rev-vdW-DF2 gives an adlayer of Cp on Si-terminated C49-TiSi2(021) (axes a < c < b) (1.36 nm² cell) (remark: not checked against measurements; the surface itself rearranges) a mean formation energy per adsorbate (3.7 per nm², against CH4(g) and H2(g)) of 5.56 eV. transition-state theory on HSE06-D3(BJ)//r2SCAN+rVV10 predicts that the reaction C2H3O2* + H2 → AcOH + H* at a full inhibitor layer of acetic acid (bound by AcOH + OH* → C2H3O2* + H2O; 0.7 per nm²) on methylated amorphous SiO2 (a model of SiOCH), with 2.8 Si-CH3 and 1.4 OH per nm² (1.45 nm² cell, gas at 10 Pa) (remark: r2SCAN+rVV10 missed its lab check on layers' densities and losses; one patch of a glass that a learned potential made; the slab may have a lower form) has a Arrhenius activation energy of the reaction from the adsorbed state (250 °C) of 1.46 eV, a log10 of the rate constant of the reaction from the adsorbed state in s⁻¹ (250 °C) of -4.5, a log10 of the reverse rate constant in s⁻¹ (250 °C) of 4.2, a Arrhenius activation energy of desorption of the gaseous product (250 °C) of 0.34 eV, a log10 of the rate constant of desorption of the gaseous product in s⁻¹ (250 °C) of 12.8 and a log10 of the reaction probability per collision (250 °C) of -16.9. CCSD(T)//ωB97X-D3(BJ) predicts that the gas-phase dissociative ionization e⁻ + pyrazole → C3H3N2 (SMILES C1=C[N]N=C1) + H⁺ + 2 e⁻ has a thermochemical threshold energy at 0 K of 18.22 eV. ωB97X-D3(BJ) predicts that the reactant complex of the gas-phase reaction MoH2Cp2 + HOSiH2OSiH2OH → MoH(OSiH2OSiH2OH)Cp2 + H2 (singlet; path: proton relay through the neighboring OH; second reactant: a molecular model of a pair of neighbouring silanols; surface modeled: silica) has an entropy at 298 K and 1 bar relative to the separated reactants of -185.4 J/(mol K) and a total Hirshfeld charge on the first reactant's atoms of 0.20 e. rev-vdW-DF2 gives the band of the bend of NH bonded to three Al (the 3rd highest in wavenumber of 3 such; 2 modes per cell) at the reacting site after the step N-H* + HfCl4 → N-HfCl3* + HCl on AlN(10-10) passivated with one NH2 group on every outermost Al and one H atom on every outermost N (0.9 nm² cell) (remark: the product may have lower forms) a harmonic wavenumber (intensity-weighted mean) of 914 cm-1. HSE06 on r2SCAN geometries gives Al migration by the vacancy mechanism in V2AlC in P63/mmc (self-diffusion) (remark: not checked against measurements; a hybrid on so coarse a k-mesh is unreliable in a metal; activation energies built on it missed their lab check) a migration barrier (within the (001) plane) of 0.75 eV. RPBE + transition-state theory with r2SCAN vibrations predicts that Hf on Al's site paired with one Al vacancy in HfAl in #63 (remark: the same calculation in r2SCAN missed its lab check on diffusion in compounds) has a log10 of the defect's own diffusion coefficient in cm²/s at 300 °C (along c) of -10.8. ωB97M-V//PBE0-D3(BJ) gives the gas-phase reaction [ZnMe(OAc)]2 → 2 ZnMe(OAc) (remark: not checked against measurements) a dissociation enthalpy at 298 K of 86.7 kJ/mol, a Gibbs energy of reaction at 298 K and 1 bar of 35 kJ/mol, a Gibbs energy of reaction at 500 K and 1 bar of -3 kJ/mol and a Gibbs energy of reaction at 700 K and 1 bar of -40 kJ/mol.